Q: What does r2SCAN+rVV10 give for a Mn interstitial (Mn<sub>i</sub>) in 2H-MoSe<sub>2</sub> (#194)?
A: The r<sub>min</sub>(Mn–Se), charge state q = +2 is 2.55 Å, the r<sub>min</sub>(Mn–Se), charge state q = +1 is 2.55 Å and the r<sub>min</sub>(Mn–Se), charge state q = -1 is 2.30 Å.